Calculated properties

the reaction SiHBr2* → SiBr2* + H* on Mo/Si-terminated tetragonal MoSi2(110)
functional: harmonic transition-state theory on RPBE//rev-vdW-DF2
log10 of the forward rate constant in s⁻¹ at 200 °C: 6.6
log10 of the forward rate constant in s⁻¹ at 300 °C: 7.8
log10 of the forward rate constant in s⁻¹ at 400 °C: 8.6
log10 k_b (s⁻¹ per site, unit coverages) at 300 °C: 6.9

diamond-cubic Ge (space group Fd-3m), Ga on Ge's site next to interstitial Li, at the measured lattice, charge 0, atom: Ga with 4 Ge at 2.39 to 2.48 Å and 1 Li at 2.49 Å, part of the defect
functional: r2SCAN
ground-state q_Bader(Ga): 0.22 e

non-crystalline In-Ga oxide of metal composition In:Ga = 1:5, O atom (bonded to 2 In and 1 Ga; 3.21 Å from the defect) at interstitial H (charge +1; as a hydroxyl; nearest metals Ga at 2.5 Å, In at 2.6 Å, Ga at 2.6 Å, In at 2.6 Å and Ga at 2.7 Å)
functional: r2SCAN
remark: such values missed their lab check; a learned potential made the glass
C_Q (e²qQ/h) of ¹⁷O: 5.64 MHz
asymmetry η_Q of the quadrupole coupling tensor: 0.75

bare Co(0001), ordered monolayer of the thiol C11H25NS (R-SH → RS* + ½ H2, R = 11-aminoundecyl), 5.44 molecules per nm², 2 per cell
functional: r²SCAN+rVV10 on rev-vdW-DF2 geometries
remark: not checked against measurements; uncertain by about 0.2 μB
change in spin moment of the ferromagnetic slab upon adsorption: 0.1 μB per molecule

zinc-blende boron phosphide (space group F-43m, no. 216), interstitial carbon atom, zero net charge
functional: PBEsol
remark: from a small supercell, whose images affect the defect strongly; the force constants are rough
C–B stretching force constant for the nearest B atom: 32.3 eV/Å²
C–P bond-stretching stiffness for each of the 2 P atoms closest to C: 20.9 eV/Å²

diamond cubic silicon, complex formed by zinc on a lattice site and an interstitial cobalt atom, charge 0, spin 1/2, about Cs symmetry, nucleus: Zn with 4 Si at 2.29 to 2.60 Å and 1 Co at 2.40 Å, part of the defect, 2.4 Å from the atom with the most spin
functional: PBEsol on HSE06 geometries
remark: the ground state is unsure; may be spin-contaminated; the isotropic part lacks core polarization
isotropic hyperfine coupling constant of ⁶⁷Zn: -8.75 MHz
⁶⁷Zn dipolar hyperfine coupling T (A∥ = a_iso + 2T): -3.40 MHz

hydroxylated α-Al2O3(0001), with 15.3 bridging OH per nm², loss peak (mostly the O-H stretch of hydrogen-bonded OH bonded to two Al) in the infrared difference spectrum (after less before, reacting groups only, field normal to the surface, 20 cm-1 line width) of the step O-SiMe3* + TiCl4 → O-TiCl3* + SiMe3Cl (earlier: SiMe3(NMe2) binds at O-H and loses NMe2 as HNMe2), 1.4 nm² cell
functional: r²SCAN+rVV10
remark: not checked against measurements; the product may have lower forms
IR band strength lost per cell, taken as that of one line with the same peak amplitude: 150 km/mol

Al2O3/4H-SiC(0001), O atom (bonded to 4 Al at 1.77 to 2.14 Å; 2.0 Å from the defect's centre; 2.6 Å into the amorphous Al2O3 from the interface at the C face (000-1) of 4H-SiC) at an O vacancy (charge 0; 2.1 Å into the amorphous Al2O3 from the interface at the C face (000-1) of 4H-SiC) in a stack
functional: r²SCAN ΔSCF on HSE06 geometries
remark: atoms' shifts narrowly missed their lab check; one small model of the interface
O 1s core-electron binding energy shift (ΔCEBE), zeroed at the interior average of the amorphous Al2O3 film without the defect: 0.00 eV

reaction MoCp2Cl2* + AlH2* → MoCp2Cl* + AlH2Cl* on Mo(110)
functional: harmonic transition-state theory on rev-vdW-DF2
remark: this method missed its lab check on barriers; an adsorbate's ring lies on the surface, and has nearly left its metal; the path may rise further; the barrier may be far too high, as the path may not begin at the reactant's lowest pose; only an estimate, as no saddle converged
log10 k_b (s⁻¹ per site, unit coverages) at 300 °C: -22.2

thermal ALD of CuAl on Al/Cu-terminated η2-CuAl(001) (axes b < c < a) from Cu(acac)2, then Al(C2H5)3, doses: 10 Pa for 2 s then 100 Pa for 10 s, with 5 s purges, acac: acetylacetonate
functional: a mean-field microkinetic model on RPBE//rev-vdW-DF2 (worse than guessing on published processes)
remark: this model missed its lab check; growth from the precursor alone may be false; the precursor already loosens a ligand as it lands; the model has no sink for the precursor's carbon, so any that stays limits growth; saturation is unsure, as dense layers rebuild the surface; no growth of CuAl, with solid C favoured; that may be false, as this functional puts deposition too far uphill; the co-reactant alone keeps depositing its own metal
net areal density of Al atoms added per cycle at 300 °C: 0.00 atoms/nm²
net areal density of Cu atoms added per cycle at 300 °C: 0.00 atoms/nm²
net areal density of Al atoms added per cycle at 400 °C: 0.00 atoms/nm²
net areal density of Cu atoms added per cycle at 400 °C: 0.00 atoms/nm²

N3≡Si• dangling bond near the Si3N4/Al0.25Ga0.75N polar-face interfaces, 1.0 Å into the amorphous Si3N4 from interface 2, the N face, (000-1), of Al0.25Ga0.75N against Si3N4, total charge 0, reaction: Si-H + H′2 → Si-H′ + HH′
functional: HISS + transition-state theory with a kT/h prefactor
remark: one path at one site in one model; not checked against measurements
base-10 logarithm of the zero-point-corrected forward rate in s⁻¹ at 125 °C: -11.6
base-10 logarithm of the zero-point-corrected forward rate in s⁻¹ at 400 °C: -1.3
base-10 logarithm of the reverse rate constant (s⁻¹) including zero-point energy at 125 °C: -20.4
base-10 logarithm of the reverse rate constant (s⁻¹) including zero-point energy at 400 °C: -6.5

W(Ti) Σ3 (112)/[1-10] symmetric tilt grain boundary, bcc W host with Ti at the boundary, substitutional at the most open W site, one solute per 0.74 nm²
functional: r2SCAN
remark: this method missed its lab check
dopant or impurity segregation energy, bulk W substitutional site as zero (negative if trapped): 0.15 eV

amorphous mixed oxide of indium, gallium and zinc in the atomic proportions 10:1:1, In atom (bonded to 5 O; 2.57 Å from the defect) at interstitial H (charge +1; as a hydroxyl; nearest metals In at 2.5 Å, In at 2.6 Å, In at 2.6 Å, In at 2.8 Å and In at 3.1 Å)
functional: LAK on r²SCAN geometries
remark: such values missed their lab check, which had only other elements; a learned potential made the glass; includes a lasting rearrangement of the glass
¹¹⁵In quadrupolar coupling constant C_Q: 340 MHz

hexagonal boron nitride, complex formed by an aluminum-for-boron substitution and a silicon-for-boron substitution, at the measured lattice, charge -1, atom: N with 1 B at 1.40 Å, 1 Si at 1.72 Å and 1 Al at 1.74 Å, 1.7 Å from the defect
functional: HSE06 ΔSCF on r²SCAN geometries
remark: such values missed their lab check
N 1s core-electron binding energy shift (ΔCEBE) relative to the pristine lattice: -2.67 eV

the gas-phase protolysis GeH4 + HN(CH3)2 → GeH3N(CH3)2 + H2
functional: transition-state theory with Eckart tunneling on ωB97M-V//ωB97X-D3(BJ)
remark: this method missed its lab check on rates
log10 of the high-pressure-limit rate constant (cm³ molecule⁻¹ s⁻¹) at 100 °C: -38.1
log10 of the high-pressure-limit rate constant (cm³ molecule⁻¹ s⁻¹) at 200 °C: -33.0
log10 of the high-pressure-limit rate constant (cm³ molecule⁻¹ s⁻¹) at 300 °C: -29.5
log10 of the high-pressure-limit rate constant (cm³ molecule⁻¹ s⁻¹) at 400 °C: -27.0

4H-silicon carbide (space group P63mc, no. 186), complex formed by a sulfur-for-carbon substitution and a vanadium-for-silicon substitution, 4H polytype, charge +3, on the C site with 4 Si at 1.89 Å and the Si site with 4 C at 1.88 to 1.89 Å, atom: C with 3 Si at 1.89 to 1.92 Å and 1 V at 1.90 Å, 1.9 Å from the defect
functional: r2SCAN
ground-state q_Bader(C): -2.27 e
change in C Bader charge relative to the perfect crystal: 0.46 e

V_O + H near the interface of a-HfO2 on a-SiO2 (model 2), 1.0 Å into the a-HfO2 from interface 1
functional: r2SCAN
remark: one site in one model; the passivant doesn't stay bonded at the defect; its depth differs with its charge; this method missed its lab check
d(O-H), q = +3: 0.965 Å
harmonic O–H stretching wavenumber in charge state +3: 3777 cm^-1
O-H stretching-mode wavenumber including anharmonicity, charge state +3: 3607 cm^-1
harmonic ν̃(O–D) for defect charge +3: 2749 cm^-1
anharmonic stretch wavenumber of the O-D bond, charge +3: 2659 cm^-1

RhF6 adsorbed on Si-terminated MnP-type RhSi(011) (axes b < a < c) precovered with 3.8 N(CH3)2 per nm², in-plane cell area 1.58 nm²
functional: rev-vdW-DF2
remark: this method missed its lab check on clean surfaces; the layer rearranges into a higher form than its reference, and a lower one may exist
adsorption energy (negative values indicate binding): -6.76 eV

a-SiO2 on a-InGaZnO4 (model 2), In atom (bonded to 5 O at 1.99 to 2.39 Å; 4.2 Å from the defect's centre; 1.2 Å into the amorphous InGaZnO4 from the interface) at N on O's site with added H (charge +6; 0.2 Å into the amorphous InGaZnO4 from the interface) in a stack
functional: PBEsol ΔSCF on HSE06 geometries
remark: atoms' shifts narrowly missed their lab check; one small model of the interface; includes a wider rearrangement of the stack; an unsure alignment; a final state kept from drawing electrons into an empty level
In 3d core-level shift relative to the same atom in the defect-free structure: 1.19 eV
In 3d chemical shift due to initial-state effects, relative to the same atom in the defect-free system: 1.26 eV
final-state relaxation contribution to the In 3d BE shift vs. the same atom with no defect: -0.07 eV

cubic cadmium sulfide (space group F-43m, no. 216), vanadium-for-cadmium substitution
functional: DD-RSH-CAM
remark: less sure for a partly filled d or f shell; this method missed its lab check
charge-state transition level (+1/0) referenced to the VBM: 1.91 eV
charge-state transition level (+1/0) under the CBM: 0.77 eV

non-crystalline In-Ga oxide of metal composition In:Ga = 2:1, Ga atom (bonded to 4 O at 1.84 to 1.87 Å), pristine, quenched model 8
functional: HSE06 on r²SCAN geometries
remark: such values missed their lab check; a learned potential made the glass
gallium-71 quadrupolar coupling C_Q: -2.8 MHz

(101)-oriented alpha-cristobalite SiO2 with 4.9 Q3 Si-OH surface sites per nm², band of the O-H stretch of OH bonded to Si (one mode per cell) at the reacting site before the step O-Hf(C5H5)(OH)2* + H2O → O-Hf(OH)3* + CpH (earlier: HfCp(NMe2)3 binds at O-H and loses NMe2 as HNMe2, then H2O replaces the grafted group's NMe2 with OH, releasing HNMe2 (twice)), in-plane cell area of 1.6 nm²
functional: rev-vdW-DF2
remark: such values missed their lab check in r2SCAN+rVV10
harmonic vibrational frequency: 3635 cm^-1

MFM capacitor at V = 0 (film: Pca21 ZrO2 (001), both electrodes: Mo (110)), 8 cation planes thick, bcc Mo strained to fit the film, abrupt single-domain model, polarization counted from cubic fluorite, with 1 O added for each outermost cation at its top interface, at the bottom electrode
functional: TASK on r²SCAN+rVV10 geometries
remark: the same calculation in r2SCAN+rVV10 missed its lab check; includes any change in the interface's bonding
ΔΦ_B for electrons (P away from electrode − P toward electrode): -0.01 eV

amorphous mixed oxide of indium, gallium and zinc in the atomic proportions 2:1:3, O atom (bonded to 1 In and 3 Zn; 2.74 Å from the defect) at an O vacancy holding two H (charge 0; as two H on metals; the missing O was bonded to 3 In and 1 Zn; nearest metals In at 2.0 Å, In at 2.1 Å, Zn at 2.5 Å, In at 2.6 Å and Zn at 3.2 Å)
functional: LAK on r²SCAN geometries
remark: such values missed their lab check; a learned potential made the glass
C_Q (e²qQ/h) of ¹⁷O: -1.03 MHz

TaAs (space group I41md), free-standing 2.34 nm thick (001) film, 16 atomic layers, unlike faces with the top one Ta-terminated
functional: RPBE on rescaled r²SCAN geometries
remark: not checked against measurements; the relaxation wasn't fully converged
energy ΔE above the bulk crystalline phase (T = 0 K): 0.180 eV/atom
excess energy normalized by the nominal surface area at 0 K: 1.91 J/m²

wurtzite aluminum nitride (space group P63mc, no. 186), complex formed by a calcium-for-aluminum substitution and a sulfur-for-nitrogen substitution, charge +1, spin 1/2, about Cs symmetry, nucleus: S with 3 Al at 2.18 to 2.19 Å and 1 Ca at 2.47 Å, part of the defect, 3.52 Å from the atom with the most spin
functional: DD-PBE0 on HSE06 geometries
remark: the isotropic part lacks core polarization
³³S hfcc a_iso: -0.47 MHz
³³S anisotropic hf interaction constant b (A_parallel = a_iso + 2b): 0.41 MHz

a-InGaZnO4 (cooling rate 3 K/ps), In atom (bonded to 6 O; 3.75 Å from the defect) at an O vacancy with one H 2.2 Å away (charge -1; as H on metal; the missing O was bonded to 2 Ga and 1 Zn; the metals nearest to the vacant site are Ga at 1.6 Å, Ga at 1.6 Å, Zn at 2.1 Å, Ga at 3.2 Å and Zn at 3.4 Å)
functional: r2SCAN
remark: such values missed their lab check, which had only other elements; a learned potential made the glass; metals trap two of the electrons, and in HSE06 such forms are almost never as stable as charge +1
¹¹⁵In quadrupolar coupling constant C_Q: 224 MHz
asymmetry η_Q of the quadrupole coupling tensor: 0.34

the reaction SiH2Cl2* → SiHCl2* + H* on Si-terminated NiSi2(111) precovered with 5.2 CH2CHCH2 per nm², 1.15 nm² cell
functional: harmonic transition-state theory on RPBE//rev-vdW-DF2
remark: the surface itself rearranges; the layer has a lower arrangement that the search missed; the barrier may be too high, as the path starts above the reactants' lowest state; the layer rearranges into a higher form than its reference, and a lower one may exist; the search may have missed a lower arrangement of the layer; the reactant is unbound in this method, so this means little
log10 of the forward rate constant in s⁻¹ at 200 °C: -17.7
log10 of the forward rate constant in s⁻¹ at 300 °C: -12.6
log10 of the forward rate constant in s⁻¹ at 400 °C: -9.0

CH3CH2I(ads) → CH3CHI(ads) + H(ads) on chd-precovered (1.9 nm⁻²) Ru(0001), 1.59 nm² cell, chd: 1,3-cyclohexadiene
functional: RPBE//rev-vdW-DF2
remark: any barrier to entering the layer is left out; only an estimate, as no saddle converged; further bonds break past the saddle; the top lies below the separated reactants or products
apparent activation barrier, referenced to the gas-phase reactant: 0.75 eV

Ti GB diffusion in fcc Al (along the Σ7 (321)[-111] symmetric tilt GB)
functional: RPBE
remark: the same calculation in r2SCAN missed its lab check
Ti interstitial(cy) migration barrier along [-111]: 1.11 eV
Ti interstitial(cy) migration barrier along [1-45]: 1.11 eV

Ga2O3 (amorphous), O atom (neighbours Ga at 1.89 Å (which has 3 O), Ga at 1.91 Å (4 O), Ga at 1.92 Å (4 O); 3.58 Å from the defect) at an O vacancy holding one H (charge 0; as H on metal; the missing O was bonded to 4 Ga; nearest metals Ga at 1.7 Å, Ga at 2.2 Å, Ga at 2.2 Å, Ga at 2.3 Å and Ga at 3.4 Å)
functional: HSE06 on r²SCAN geometries
remark: not checked against measurements; a learned potential made the glass; this form is never the stable one in HSE06
A_iso(¹⁷O): -96.0 MHz
oxygen-17 principal hyperfine parameter A of smallest magnitude: -84.0 MHz
intermediate-magnitude principal value of the ¹⁷O hyperfine tensor: -85.0 MHz
¹⁷O hyperfine coupling A_zz (largest-magnitude principal value): -120 MHz

rutile tin dioxide (space group P42/mnm, no. 136), carbon-for-oxygen substitution, total magnetic moment 1 μB for q = +5 and 0 μB for q = +4, metastable configuration at q = +4
functional: HSE06
remark: it has rearranged away from the named sites; one charge is never the lowest (negative U); the same atoms are lower as another defect; an unsure charge correction; such values missed their lab check
reorganisation energy λ for q = +5, starting at the q = +4 equilibrium geometry: 1.00 eV
Huang–Rhys S of the final charge state +5 after a vertical transition at the geometry of charge state +4: 50
effective vibrational energy ħΩ of the charge +5 state along the +5/+4 configuration coordinate: 15 meV
effective vibrational energy ħΩ of the charge +4 state along the +5/+4 configuration coordinate: 17 meV